DFT results

| compound | space group | system | theory | result |
|---|---|---|---|---|
| Y2BiO2 | I4/mmm | +0.75% (001) biaxial strain | DFT (PBEsol) | lowest Γ-point phonon frequency excluding acoustic modes (imaginary reported as negative) 60.07 cm⁻¹ |
| LiPO3 | R3m | - | SevenNet-l3i5+D3(BJ) (machine-learned potential) | lowest Γ-point phonon frequency excluding acoustic modes (imaginary reported as negative) -72.49 cm⁻¹ |
| TaW5 | Cmmm | - | SevenNet-l3i5 (machine-learned potential) | lowest Γ-point phonon frequency excluding acoustic modes (imaginary reported as negative) 86.93 cm⁻¹ |
| CaSe2 | I4/mmm | +1% uniaxial strain along [001] | PET-MAD-S 1.6+D3(BJ) (machine-learned potential) | lowest Γ-point phonon frequency excluding acoustic modes (imaginary reported as negative) 20.69 cm⁻¹ |
| InTe | - | two-dimensional structure | PW91 | lowest Γ-point phonon frequency excluding acoustic modes (imaginary reported as negative) 29.63 cm⁻¹ |
| PbFBr | P4/nmm | - | DFT (PBE) | lowest Γ-point phonon frequency excluding acoustic modes (imaginary reported as negative) -61.27 cm⁻¹; relative permittivity εr (electronic contribution, averaged over directions) 4.720; static refractive index n(0) averaged over directions 2.173 |
| BAlAsSb | R3m | - | PBE+D3 | lowest Γ-point phonon frequency excluding acoustic modes (imaginary reported as negative) 78.91 cm⁻¹ |
| tetradymite-type Sb2SeTe2 | R-3m | +0.75% biaxial strain in the (0001) plane | MACE-MPA-0+D3(BJ) (machine-learned potential) | lowest Γ-point phonon frequency excluding acoustic modes (imaginary reported as negative) 53.59 cm⁻¹ |
| Te3MoO12 | P4/m | - | PET-MAD-S 1.6 (machine-learned potential) | lowest Γ-point phonon frequency excluding acoustic modes (imaginary reported as negative) -142.8 cm⁻¹ |
| BaAuInAs2 | P3m1 | - | DFT (PBEsol) | lowest Γ-point phonon frequency excluding acoustic modes (imaginary reported as negative) 38.83 cm⁻¹ |
| TaNb3O8 | Pmmm | - | SevenNet-0 (machine-learned potential) | lowest Γ-point phonon frequency excluding acoustic modes (imaginary reported as negative) 51.89 cm⁻¹ |
| InAlAsSb | R3m | - | DFT-LDA | lowest Γ-point phonon frequency excluding acoustic modes (imaginary reported as negative) 46.50 cm⁻¹ |